DFT results

Formula & Case & Theory & Remark & log10 of the pseudo-first-order rate constant (s⁻¹) for reaction of a free site with the gas at 1 Torr and 100 °C & log10 of the pseudo-first-order rate constant (s⁻¹) for reaction of a free site with the gas at 1 Torr and 200 °C & log10 of the pseudo-first-order rate constant (s⁻¹) for reaction of a free site with the gas at 1 Torr and 300 °C & log10 of the pseudo-first-order rate constant (s⁻¹) for reaction of a free site with the gas at 1 Torr and 400 °C & log10 of the rate constant (s⁻¹) for reaction from the adsorbed state at 100 °C & log10 of the rate constant (s⁻¹) for reaction from the adsorbed state at 200 °C \\
\hline
α-cristobalite SiO$_{2}$(101) with a single-silanol surface concentration of 4.9 × 10¹⁴ cm⁻² & reaction O-H* + SiI4 → O-SiI3* + HI (first ligand exchange), in-plane supercell area of 1.63 nm² & transition-state theory on HSE06-D3(BJ)//r2SCAN+rVV10 with a ωB97M-V cluster correction & r2SCAN+rVV10 missed its lab check on barriers & -4.9 & -4.1 & -3.5 & -3.0 & -2.9 & 0.2 \\